r2SCAN run on RbBiO₃ (space group R3̄) finished: calculated density = 6.19 g/cm^3, cohesive energy (E_coh) = 3.57 eV/atom
r2SCAN run on BaIr₂ (space group P6/mmm) finished: calculated density = 11.15 g/cm^3, cohesive energy (E_coh) = 5.59 eV/atom
PBEsol run on La₃Ni₂Sn₃ (space group Cmcm) finished: calculated density = 7.66 g/cm^3, decomposition energy ΔE_d (compound minus competing phases) = 29 meV/atom, electronic density of states at the Fermi level N(E_F) = 0.56 per eV per atom
r2SCAN+rVV10 run on InTeSe (space group C2/m) finished: calculated density = 5.42 g/cm^3, decomposition energy ΔE_d (compound minus competing phases) = 86 meV/atom, cohesive energy (E_coh) = 3.03 eV/atom, electronic density of states at the Fermi level N(E_F) = 0.19 per eV per atom